First-principles data

Task: estimate the r2SCAN result for an aluminum arsenide(111) slab (F-43m) (19.7 Å slab with stepped termination, surface cell a = 8.03 Å, b = 8.03 Å, γ = 60°, one of its two surfaces, Al site at depth 2.45 Å from the outermost atom) (remark: may depend on the slab's thickness).
Answer: q<sub>Bader</sub> 2.00 e and nearest Al–As separation 2.452 Å

Q: What does r2SCAN give for a silica(10-10) slab (P3<sub>1</sub>21) (α-quartz structure, 17.0 Å slab, a corrugated cut whose sides interlock by 1.15 Å, with O outermost on both sides, reconstructed in a cell of 7.31 × 7.31 Å at 96°, on one of the slab's two faces, for the Si atom 0.84 Å below the outermost atom) (remark: the slab may have begun to change phase, so it may depend on the thickness; may depend on the slab's thickness)?
A: The q<sub>Bader</sub> is 3.25 e and the nearest Si–O separation is 1.623 Å.